Calculated properties

InAl4BAs6 (P3m1), Sn substituting for In, 1 in 4 by r2SCAN meta-GGA -> energy of substitution 1.13 eV
Ga4NP3 (Pmm2), Te substituting for P (site 2 of 2), 1 in 12 by HSE06 hybrid DFT (remark: doubtful: it includes the strain energy of another functional's geometry) -> energy of substitution 1.17 eV
stannite-type Cu2ZnGeSe4, Cu-site Ti (Ti_Cu), sublattice concentration 1/8 by GGA-PBEsol (remark: doubtful) -> energy of substitution -0.20 eV
Li2CaHfF8 (I-4), O substituting for F (next to 1 Hf and 1 Li), 1 in 32 by SevenNet-0 (machine-learned potential) -> energy of substitution 3.65 eV
InGa4P4As (Cm), Si substituting for Ga (site 3 of 4), 1 in 12 by r2SCAN+rVV10 -> energy of substitution 1.70 eV
Li2SnGeS4 (No. 8), Ge-site Sb (Sb_Ge), sublattice concentration 1/4 by r2SCAN+rVV10 -> energy of substitution 1.87 eV
Co3Sn7 (No. 229), Sn-site Sb (Sb_Sn) (7-fold site), sublattice concentration 1/28 by r2SCAN+SOC (remark: doubtful: it includes the strain energy of another functional's geometry) -> energy of substitution 0.24 eV
Nb3Ir (No. 223), Nb-site Li (Li_Nb), sublattice concentration 1/24 by rev-vdW-DF2 (remark: doubtful: it includes the strain energy of another functional's geometry) -> energy of substitution 1.35 eV
Au4Cu (No. 139), Au-site In (In_Au) (next to 8 Au and 4 Cu), sublattice concentration 1/20 by HSE06 hybrid DFT (remark: doubtful: it includes the strain energy of another functional's geometry) -> energy of substitution -0.45 eV
Ni5Sn (No. 155), Ni-site Co (Co_Ni) (next to 9 Ni and 3 Sn), sublattice concentration 1/20 by GGA-PBEsol -> energy of substitution 0.44 eV
Cd6ZnS4Se3 (No. 160), S-site Sb (Sb_S) (site 3 of 4), sublattice concentration 1/12 by r2SCAN meta-GGA -> energy of substitution 2.80 eV
Mo2P3 (No. 187), P-site As (As_P) (6-fold site), sublattice concentration 1/21 by r2SCAN-L (remark: doubtful: it includes the strain energy of another functional's geometry) -> energy of substitution 0.93 eV
Sc3SnCN (P-3m1), S substituting for N, 1 in 6 by mBEEF (remark: doubtful: it includes the strain energy of another functional's geometry) -> energy of substitution 0.71 eV
WGeSi (No. 42), Si-site Ga (Ga_Si) (site 2 of 3), sublattice concentration 1/12 by SevenNet-l3i5 (machine-learned potential) -> energy of substitution 0.44 eV
scheelite-type BaMoO4, Mo-site Pb (Pb_Mo), sublattice concentration 1/4 by GGA-PBEsol -> energy of substitution 10.05 eV
Sc5C (No. 166), C-site O (O_C), sublattice concentration 1/4 by GGA-PBEsol -> energy of substitution -5.30 eV
La2PtGe3 (No. 25), La-site Lu (Lu_La) (next to 10 Ge and 2 Pt), sublattice concentration 1/8 by HSE06 hybrid DFT -> energy of substitution 0.85 eV
1T-TiS2 (P-3m1), Se substituting for S, 1 in 18 by r2SCAN meta-GGA (remark: doubtful: it includes the strain energy of another functional's geometry) -> energy of substitution 0.32 eV
ZrRhZnIn (No. 216), Zr-site W (W_Zr), sublattice concentration 1/8 by MACE-MPA-0 (machine-learned potential) -> energy of substitution 2.83 eV
Cu2GeS3 (No. 44), S-site As (As_S) (next to 3 Cu and 1 Ge), sublattice concentration 1/15 by MACE-MPA-0 (machine-learned potential) -> energy of substitution 0.94 eV
chalcopyrite CuInS2, In-site Fe (Fe_In), sublattice concentration 1/8 by SevenNet-0+D3(BJ) (machine-learned potential) -> energy of substitution 0.49 eV
Ca8PtIn2 (No. 2), In-site Ag (Ag_In), sublattice concentration 1/6 by r2SCAN meta-GGA -> energy of substitution 1.05 eV
Hf4NiSi (P4/mcc), Cu substituting for Ni, 1 in 4 by r2SCAN meta-GGA -> energy of substitution 0.71 eV
TaW3S7Se (No. 6), S-site P (P_S) (site 5 of 7), sublattice concentration 1/28 by rVV10 -> energy of substitution 1.93 eV